Calculated properties

| Compound | Symmetry | Case | Theory | Remark | Result |
|---|---|---|---|---|---|
| trigonal ordered Cd<sub>0.2</sub>Zn<sub>0.8</sub>S | P3m1, No. 156 | Vac<sub>Cd</sub>, site 1a at 0 0 0.21 | r2SCAN with HSE06 band edges | further charges may be stable | number of unpaired electrons per defect of charge +2 0.00; number of unpaired electrons per defect of charge 0 0.00; number of unpaired electrons per defect of charge -1 1; number of unpaired electrons per defect of charge -2 0.00 |
| tetragonal AlBiNi<sub>2</sub>Ti<sub>2</sub> | I-42d | carbon replacing bismuth (C<sub>Bi</sub>) | r2SCAN with HSE06 band edges | further charges may be stable | ZPL (e⁻ capture at q = 0) 0.44 eV; Franck–Condon shift for electron capture at charge 0 0.30 eV; mean phonon energy E<sub>ph</sub> for capture of an electron by the 0 charge state 20 meV; S (Huang–Rhys, lower bound) for e⁻ capture at q = 0 15.2; classical ΔE<sub>b</sub> for nonradiative electron capture at charge 0 0.01 eV |
| Cu2InGaS4 | I-4 | (101) surface, ending in S over Ga, from the bulk band edges | HSE | - | electron affinity χ 4.35 eV |
| monoclinic SrCuInS<sub>3</sub> | P2<sub>1</sub>/m, No. 11 | Vac<sub>S</sub>, site 2e at 0.78 0.25 0.47, in the growth that favours it most | r2SCAN with HSE06 band edges | - | formation energy with the Fermi level at midgap 1.71 eV |
| Ho2Pd2In | P4/mbm | (110) surface, ending in half a plane of In over Ho | r²SCAN | - | directionally averaged tensile surface stress 1.1 N/m |
| Sr4Te3Se | P2/c | (010) surface, ending in Sr2TeSe over Sr2Te2, from the bulk band edges | r2SCAN+rVV10 | - | IP 4.54 eV |
| monoclinic YOF | P2<sub>1</sub>/c, No. 14 | Vac<sub>F</sub>[0], F-rich | r²SCAN | - | formation energy before relaxation 6.88 eV; change in total magnetic moment 1 Bohr magnetons |
| AgCd2GaS4 | I-42m | Ga vacancy | r2SCAN with HSE06 band edges | further charges may be stable | number of unpaired electrons per defect of charge -3 0.00 |
| Al2GeTe | I-42d | (101) surface, ending in half a plane of Al over Te | r2SCAN+rVV10 | - | shift of the outer Al atoms toward the vacuum, relative to the slab midplane -0.83 Å |
| 2H-SnS<sub>2</sub> | - | Fe<sub>Sn</sub>, in the growth that favours it most | r2SCAN+rVV10 with HSE06 band edges | further charges may be stable | E<sub>form</sub> at the VBM (q = +4) -1.52 eV; E<sub>form</sub> at the VBM (q = +3) -0.69 eV; E<sub>form</sub> at the VBM (q = +2) 0.11 eV; E<sub>form</sub> at the VBM (q = +1) 0.67 eV; E<sub>form</sub> at the VBM (q = 0) 1.17 eV; E<sub>form</sub> at the VBM (q = -1) 2.59 eV |
| Ruddlesden-Popper SrLa<sub>2</sub>Al<sub>2</sub>O<sub>7</sub> | - | Vac<sub>Sr</sub> | r2SCAN with HSE06 band edges | - | ZPL (e⁻ capture at q = -1) 3.30 eV; Franck–Condon shift for electron capture at charge -1 1.33 eV; mean phonon energy E<sub>ph</sub> for capture of an electron by the -1 charge state 58 meV; S (Huang–Rhys, lower bound) for e⁻ capture at q = -1 22.8; classical ΔE<sub>b</sub> for nonradiative electron capture at charge -1 0.73 eV; PL peak position for radiative electron capture by the -1 charge state 1.97 eV |
| monoclinic GeIrSe | P2<sub>1</sub>, No. 4 | F<sub>Se</sub>, site 2a at 0.34 0.26 0.94 | r2SCAN with HSE06 band edges | - | ZPL (e⁻ capture at q = 0) 0.70 eV; Franck–Condon shift for electron capture at charge 0 0.31 eV; mean phonon energy E<sub>ph</sub> for capture of an electron by the 0 charge state 20 meV; S (Huang–Rhys, lower bound) for e⁻ capture at q = 0 15.4; classical ΔE<sub>b</sub> for nonradiative electron capture at charge 0 0.12 eV; PL peak position for radiative electron capture by the 0 charge state 0.38 eV |
| orthorhombic MgSnAsP | I2<sub>1</sub>2<sub>1</sub>2<sub>1</sub>, No. 24 | Eu<sub>Mg</sub>, in the growth that favours it most | r2SCAN+rVV10 with HSE06 band edges | - | formation energy with the Fermi level at midgap 1.72 eV |
| orthorhombic ordered Ba<sub>0.75</sub>Sr<sub>0.25</sub>O | Cmmm, No. 65 | Vac<sub>Sr</sub> | r2SCAN with HSE06 band edges | further charges may be stable | ZPL (e⁻ capture at q = -1) 2.47 eV; Franck–Condon shift for electron capture at charge -1 0.79 eV; mean phonon energy E<sub>ph</sub> for capture of an electron by the -1 charge state 41 meV; S (Huang–Rhys, lower bound) for e⁻ capture at q = -1 19.0; classical ΔE<sub>b</sub> for nonradiative electron capture at charge -1 0.90 eV; PL peak position for radiative electron capture by the -1 charge state 1.69 eV |
| orthorhombic Mg<sub>2</sub>SnGeN<sub>4</sub> | Pmn2<sub>1</sub>, No. 31 | (110)-oriented surface, GeN termination above MgN | r²SCAN | - | occupied surface-state energy relative to the VBM 0.40 eV; directionally averaged tensile surface stress -0.3 N/m |
| tetragonal Pt<sub>5</sub>ZnAs | P4/mmm, No. 123 | (101)-oriented surface, half a layer of Pt termination above Pt and Pt | r²SCAN | - | shift of the outer Pt atoms toward the vacuum, relative to the slab midplane -0.32 Å |
| tetragonal Mg<sub>5</sub>Rh<sub>4</sub>Au | P4/mmm, No. 123 | (001)-oriented surface, half a layer of Au termination above Mg | r²SCAN | - | shift of the outer Au atoms toward the vacuum, relative to the slab midplane -0.17 Å |
| cubic ScV<sub>2</sub>Al<sub>20</sub> | Fd-3m, No. 227 | P in dilute solid solution | r²SCAN | it replaces Al | enthalpy of solution at saturation 1.92 eV; solute-induced volume change -0.4 Å³ per solute atom |
| GeVTe6 | C2/m | (100) surface, ending in 2 Te over 2 Te and Te, from the bulk band edges | r2SCAN+rVV10 | - | electron affinity χ 4.54 eV |
| monoclinic Y<sub>2</sub>NBr<sub>3</sub> | C2/m, No. 12 | - | r2SCAN+rVV10 | - | formation energy -2.12 eV atom⁻¹ |
| orthorhombic TlCrO<sub>3</sub> | Pnma, No. 62 | (121)-oriented surface, O termination above 2 O, from the bulk band edges | HSE | - | electron affinity χ 5.28 eV |
| monoclinic RbTaO<sub>3</sub> | - | W<sub>Ta</sub>, site 4i at 0.26 0 0.7 | DD-RSH-CAM | - | donor level (+/0) above E<sub>v</sub> 4.55 eV; donor level (+/0) below E<sub>c</sub> 2.44 eV; acceptor level (0/−) above E<sub>v</sub> 6.21 eV; acceptor level (0/−) below E<sub>c</sub> 0.78 eV |
| tetragonal ordered Cd<sub>0.25</sub>Zn<sub>0.75</sub>Se | P-4m2, No. 115 | (001)-oriented surface, half a layer of Zn termination above Se and Cd, from the bulk band edges | r2SCAN+rVV10 | - | electron affinity χ 4.06 eV |
| triclinic Rb<sub>2</sub>Sb<sub>2</sub>Se<sub>3</sub>S | P1, No. 1 | F<sub>Se</sub>, site 1a at 0.8 0.63 0.46, in the growth that favours it most | r2SCAN+rVV10 with HSE06 band edges | - | formation energy with the Fermi level at midgap 0.69 eV |
| rhombohedral ScTiN<sub>2</sub> | R-3m, No. 166 | (0001)-oriented surface, half a layer of Sc termination above N | r²SCAN | - | electron work function 3.63 eV |
| NiVF6 | P-1 | neutral Ni vacancy, Ni-rich | r2SCAN+U | - | change in total magnetic moment 0.0 Bohr magnetons |
| tetragonal CoCrS<sub>2</sub> | P-4m2, No. 115 | - | r2SCAN+rVV10 | - | net magnetic moment μ 0.00 Bohr magnetons per atom |
| tetragonal ordered Hf<sub>0.5</sub>Ti<sub>0.5</sub>O<sub>2</sub> | I4<sub>1</sub>/a, No. 88 | F<sub>O</sub>, in the growth that favours it most | r2SCAN with HSE06 band edges | further charges may be stable | formation energy with the Fermi level at midgap -1.07 eV |
| monoclinic MnP<sub>4</sub> | Cc, No. 9 | Vac<sub>P</sub>, site 4a at 0.29 0.06 0.52 | r2SCAN with HSE06 band edges | further charges may be stable | acceptor level (0/−) above E<sub>v</sub> 1.01 eV; acceptor level (0/−) below E<sub>c</sub> 0.71 eV; double acceptor level (−/2−) above E<sub>v</sub> 1.17 eV; double acceptor level (−/2−) below E<sub>c</sub> 0.55 eV; triple acceptor level (2−/3−) above E<sub>v</sub> 1.58 eV; triple acceptor level (2−/3−) below E<sub>c</sub> 0.14 eV |
| orthorhombic Ca<sub>2</sub>NiSn<sub>6</sub> | Amm2, No. 38 | (011)-oriented surface, half a layer of Sn termination above Sn and Ca | r²SCAN | - | electron work function 4.02 eV |
| triclinic C<sub>10</sub>H<sub>8</sub>MnN<sub>6</sub>O<sub>4</sub>S<sub>2</sub> | P-1, No. 2 | - | HSE | - | calculated band gap of the monolayer 2.01 eV |
| rhombohedral ordered Mg<sub>0.5</sub>Hg<sub>0.5</sub>O | R-3m, No. 166 | Li<sub>Hg</sub>, in equilibrium with the phases into which the crystal would decompose | r2SCAN with HSE06 band edges | further charges may be stable | E<sub>form</sub> at the VBM (q = +1) 3.23 eV; E<sub>form</sub> at the VBM (q = 0) 2.69 eV; E<sub>form</sub> at the VBM (q = -1) 3.85 eV |